Simulation summary

Formula  Case  Theory  Zn–N(amine) bond length [Å]  r(Zn-OH) [Å]  Minimum Zn–O(H2O) bond distance [Å]  Maximum Zn–O(water) bond length [Å]
[Zn(NH2OH)(OH)(H2O)4]⁺(aq)  octahedral, singlet, ligand bound by 1 amine N, protonated at O on N; ligand, in any protonation state: hydroxylamine  B3LYP-D4/C-PCM with no outer waters  2.168  2.002  2.176  2.203